Q: What does rev-vdW-DF2 give for the reaction Mo(OH)N* + H* → MoN* + H2O* on Mo/N-terminated β-Mo2N(001) (remark: the program warned about an electronic state; the saddle is only one stage's, and another may be higher; DFT didn't follow the whole path)?
A: The length of the breaking Mo-O bond in the transition state is 3.70 Å, the TS O···H distance (bond formation) is 1.00 Å, the magnitude of the imaginary frequency at the transition state in the rigid-slab approximation is 90 cm-1, the net Bader charge of the adsorbate at the transition state is -0.55 e and the ΔZPE‡ (forward) is 0.12 eV.

Task: estimate the rev-vdW-DF2 result for Mo–ligand bond scission in Mo(CH<sub>3</sub>C(O)CHC(CH<sub>2</sub>)O)(acac)* yielding Mo(acac)* + CH<sub>3</sub>C(O)CHC(CH<sub>2</sub>)O* on Mo(321) (acac: acetylacetonate) (remark: the barrier may be too low, as DFT didn't follow the whole path).
Answer: length of the breaking Mo-O bond in the transition state 3.04 Å, magnitude of the imaginary frequency at the transition state in the rigid-slab approximation 111 cm-1, net Bader charge of the adsorbate at the transition state -2.64 e and ΔZPE‡ (forward) -0.10 eV

Q: What does rev-vdW-DF2 give for the surface reaction MoO<sub>2</sub>I<sub>2</sub>(a) → MoOI<sub>2</sub>(a) + O(a) on the Si termination of hexagonal MoSi<sub>2</sub>(10-11) (remark: it probably has a faster way to split)?
A: The length of the breaking Mo-O bond in the transition state is 3.16 Å, the magnitude of the imaginary frequency at the transition state in the rigid-slab approximation is 127 cm-1, the net Bader charge of the adsorbate at the transition state is -2.42 e and the ΔZPE‡ (forward) is -0.02 eV.

Q: What does rev-vdW-DF2 give for *MoO<sub>2</sub>Br<sub>2</sub> → *MoOBr<sub>2</sub> + *O on Mo<sub>3</sub>Si(110) (Si-terminated) (remark: it probably has a faster way to split)?
A: The length of the breaking Mo-O bond in the transition state is 2.70 Å, the magnitude of the imaginary frequency at the transition state in the rigid-slab approximation is 214 cm-1, the net Bader charge of the adsorbate at the transition state is -2.85 e and the ΔZPE‡ (forward) is -0.03 eV.